First-principles data

rev-vdW-DF2 run on a bilayer of MoSSe (Se-Mo-S from the bottom) on WSe2 in AbA CbC stacking, sites lettered from the bottom, anions in capitals, strained to a common lattice (remark: not checked against measurements; sensitive to the choice of valence shells) finished: energy relative to AbA BaB stacking = 27.84 meV per unit cell, interlayer spacing between the facing atomic planes = 3.313 Å
optB86b-vdW run on antiparallel bilayer of WS2 in AbA AcA stacking, sites lettered from the bottom, anions in capitals (remark: not checked against measurements; sensitive to the choice of valence shells) finished: energy relative to AbA BaB stacking = 65.53 meV per unit cell, interlayer spacing between the facing atomic planes = 3.619 Å
r2SCAN+rVV10 run on bilayer of WSSe (S-W-Se from the bottom) on MoSSe (S-Mo-Se from the bottom) with its upper layer shifted 1/6 of the cell's long diagonal from AbA AcA stacking, sites lettered from the bottom, anions in capitals, strained to a common lattice, AbA BaB is at 1/3 (remark: not checked against measurements) finished: energy relative to AbA BaB stacking = 43.91 meV per unit cell, interlayer spacing between the facing atomic planes = 3.526 Å, electrostatic potential step (vacuum above minus below) = 1420.6 mV
rev-vdW-DF2 run on antiparallel bilayer of H-WTe2 on H-MoTe2 in AbA AcA stacking, sites lettered from the bottom, anions in capitals, strained to a common lattice (remark: not checked against measurements; sensitive to the choice of valence shells) finished: energy relative to AbA BaB stacking = 101.49 meV per unit cell, interlayer spacing between the facing atomic planes = 4.136 Å
r2SCAN+rVV10 run on bilayer of MoSSe (S-Mo-Se from the bottom) on MoSSe (Se-Mo-S from the bottom) in AbA AcA stacking, sites lettered from the bottom, anions in capitals (remark: not checked against measurements) finished: energy relative to AbA BaB stacking = 70.82 meV per unit cell, interlayer spacing between the facing atomic planes = 3.668 Å
RPA@PBEsol on r2SCAN+rVV10 geometries run on antiparallel bilayer of H-MoTe2 midway between AbA BaB and AbA CbC stacking, sites lettered from the bottom, anions in capitals (remark: not checked against measurements; sensitive to the layer spacing, which this method didn't relax) finished: energy relative to AbA BaB stacking = 35.99 meV per unit cell
rev-vdW-DF2 run on Janus S–Mo–Te monolayer (H-MoSTe) placed S face down on single-layer WSe2 with the AbA CbC stacking pattern, sites lettered from the bottom, anions in capitals, strained to a common lattice (remark: not checked against measurements; sensitive to the choice of valence shells) finished: energy relative to AbA BaB stacking = 10.01 meV per unit cell, interlayer spacing between the facing atomic planes = 3.067 Å
HSE06-D3(BJ) on r2SCAN+rVV10 geometries run on bilayer of H-WSTe (Te-W-S from the bottom) on WSe2 in AbA AcA stacking, sites lettered from the bottom, anions in capitals, strained to a common lattice (remark: not checked against measurements; sensitive to the layer spacing, which this method didn't relax) finished: energy relative to AbA BaB stacking = 156.92 meV per unit cell